Computed values

Q: What does r2SCAN give for Au4CaSr in P6/mmm?
A: The unscreened plasma energy of free electrons is 5.39 eV, the least unscreened plasma energy over polarisations is 4.08 eV, the lowest plasmon is 7.90 eV, the plasmonic quality −ε1/ε2 at 633 nm is 0.40, the sunlight absorbed by an opaque piece is 42 % and the daylight through a 10 nm film is 46 %.

Task: estimate the r2SCAN result for Zn3Au4MgBa2 in P-4m2.
Answer: nearest neighbours (Au–Zn) 2.65 Å, nearest neighbours (Mg–Au) 2.73 Å and nearest neighbours (Ba–Au) 3.43 Å

Q: What does r2SCAN+rVV10 give for 2H-NbSe2 in P6_3/mmc?
A: The wavelength (dip in reflectance) is 620 nm and the reflectance (dip in reflectance) is 31 %.

Task: estimate the r2SCAN result for full-Heusler MnCo2Ge.
Answer: interband ε2 (3 eV) 26 and interband ε2 (5 eV) 6.9